transition-state theory on rev-vdW-DF2//r²SCAN+rVV10 gives RuO4 adsorbed on a full inhibitor layer of butanoic acid (bound by nPrCOOH + OH* → C4H7O2* + H2O; 3.4 per nm²) on a-SiO2 with an OH site density of 4.1 sites/nm² (1.45 nm² cell) (remark: not checked against measurements; one patch of a glass that a learned potential made; the slab has a lower form; with estimated vibrations) an activation energy for molecular desorption from the Arrhenius equation at 250 °C of 0.30 eV, a decadic logarithm of the molecular desorption rate constant in s⁻¹ at 150 °C of 11.9, a decadic logarithm of the molecular desorption rate constant in s⁻¹ at 250 °C of 12.6 and a decadic logarithm of the molecular desorption rate constant in s⁻¹ at 350 °C of 13.0. HSE06 ΔSCF on r²SCAN+rVV10 geometries predicts that a surface O atom (bonded to 3 Mg, and to Si of the adsorbate; 0.2 Å above the adsorbate-free surface's top heavy atom) beside the adsorbed product of the step O-H* + SiMe3(NMe2) → O-SiMe3* + HNMe2 on hydroxylated MgO(111), with 13.1 bridging OH per nm² (coverage 1.09 per nm²) (remark: its lab check passed, but had no case like this; the product may have lower forms) has an O 1s binding energy (referenced to the vacuum level of the adsorbate-free surface, calibrated to one measured line) of 533.58 eV and an oxygen 1s core-electron binding energy shift (ΔCEBE) from the same level in the substrate of 1.49 eV. r2SCAN gives sphalerite-structure GaN:(Ca,Zr) with 16.7 at.% Ca and 16.7 at.% Zr relative to all cations (stress-free, one quasi-random Ga32Ca8Zr8N48 cell) (remark: not checked against measurements) a unit-cell edge length a of 4.703 Å. ωB97M-V/SMD//B3LYP-D4 predicts that the aqueous-phase reaction between CH3C(O)OOH and Ge(GeH3)4 forming CH3COOH and Ge(GeH3)3(OGeH3) (undissociated molecules at 1 mol/L in pure water, no explicit solvent) (remark: checked against only a few measurements) has a free-energy change ΔG from reactants to products at 25 °C of -332.3 kJ/mol and a ΔrE (electronic) of -335.1 kJ/mol. HISS predicts that interstitial O near the a-SiO2/a-InGaZnO4 interface (6.2 Å into the amorphous InGaZnO4 from interface 2, bonded to 1 In + 1 O + 1 Zn at charge +2, bonded to 2 Ga + 1 In + 1 Zn at charge -2) (remark: one site in one model; the defect moves or rebonds away from this site; not converged with the cell's size; an unsure charge correction; the same calculation in HSE06 missed its lab check) has a thermodynamic charge-state transition energy (+2/0) measured from the valence band top of amorphous InGaZnO4 of 1.79 eV. r²SCAN+rVV10 predicts that Se on W's site in free-standing monolayer WSe2 (2H) under 2% biaxial compression has a most stable charge state for EF at midgap of 0.00 e. HSE06 + transition-state theory with a kT/h prefactor predicts that an unsaturated Si bond with three Si back-bonds near the SiO2/Si0.75Ge0.25(001) interface, Si0.75Ge0.25 being strained to Si (0.8 Å into the Si0.75Ge0.25 from interface 2, total charge 0, reaction: Si• + NH3 → Si-NH2 + H) (remark: one path at one site in one model; the bonds that change differ from those named; the released atom ends up bonded, not free; the products have a lower arrangement; not checked against measurements) has a log10(k_reverse [s⁻¹]) at 125 °C, incl. ZPE of 4.5 and a log10(k_reverse [s⁻¹]) at 400 °C, incl. ZPE of 8.2. r²SCAN+rVV10 predicts that the band of the O-H stretch of OH bonded to two Al (the lower in wavenumber of 2 such; one mode per cell) at the reacting site before the step O-H* + SiH3(NSi2H6) → O-SiH3* + disilazane on hydroxylated α-Al2O3(0001), with 15.3 bridging OH per nm² (1.4 nm² cell) (remark: not checked against measurements) has an infrared intensity per cell for polarization perpendicular to the surface of 7.5 km/mol.